Simulation summary

We ran RPA@r2SCAN on LiYTe2 [P3m1] (remark: doubtful: it includes the strain energy of another functional's geometry) and found that its E_f is -1.51 eV per atom.

We ran SevenNet-0 (machine-learned potential) on OsOCl2 [Immm, no. 71] (remark: doubtful: it includes the strain energy of another functional's geometry) and found that its E_f is -0.74 eV per atom.